First-principles data

## intermetallic NbPt5Zn [P4/mmm]
r2SCAN meta-GGA results
niobium 4d density of states at the Fermi energy per eV per niobium atom: 0.22
platinum 5d density of states at the Fermi energy per eV per platinum atom: 0.34
zinc 3d density of states at the Fermi energy per eV per zinc atom: 0.013

## Ni5Rh2Pt2 [C2/m]
r2SCAN meta-GGA results
nickel 3d density of states at the Fermi energy per eV per nickel atom: 1.03
rhodium 4d density of states at the Fermi energy per eV per rhodium atom: 0.86
platinum 5d density of states at the Fermi energy per eV per platinum atom: 0.51

## intermetallic TbNiSn [Pnma]
r2SCAN meta-GGA results
terbium 5d density of states at the Fermi energy per eV per terbium atom: 0.58
nickel 3d density of states at the Fermi energy per eV per nickel atom: 0.55
tin 5s density of states at the Fermi energy per eV per tin atom: 0.023
tin 5p density of states at the Fermi energy per eV per tin atom: 0.41

## quadruple perovskite NaCu3Ru4O12
r2SCAN+U results
copper 3d density of states at the Fermi energy per eV per copper atom: 0.029
ruthenium 4d density of states at the Fermi energy per eV per ruthenium atom: 0.85
oxygen 2p density of states at the Fermi energy per eV per oxygen atom: 0.12

## intermetallic La2Mg3In4 [Cmce]
r2SCAN meta-GGA results
lanthanum 5d density of states at the Fermi energy per eV per lanthanum atom: 1.09
lanthanum 4f density of states at the Fermi energy per eV per lanthanum atom: 0.073
indium 5s density of states at the Fermi energy per eV per indium atom: 0.043
indium 5p density of states at the Fermi energy per eV per indium atom: 0.45

## molybdenum palladium phosphide MoPdP2 [P63/mmc]
r2SCAN meta-GGA results
molybdenum 4d density of states at the Fermi energy per eV per molybdenum atom: 0.38
palladium 4d density of states at the Fermi energy per eV per palladium atom: 0.19
phosphorus 3p density of states at the Fermi energy per eV per phosphorus atom: 0.13

## RhCuSi [P4/nmm]
r2SCAN meta-GGA results
rhodium 4d density of states at the Fermi energy per eV per rhodium atom: 0.14
copper 3d density of states at the Fermi energy per eV per copper atom: 0.038
silicon 3p density of states at the Fermi energy per eV per silicon atom: 0.15

## intermetallic Li3PrBi2 [P-3m1]
r2SCAN meta-GGA results
praseodymium 5d density of states at the Fermi energy per eV per praseodymium atom: 0.10
bismuth 6s density of states at the Fermi energy per eV per bismuth atom: 0.00
bismuth 6p density of states at the Fermi energy per eV per bismuth atom: 0.020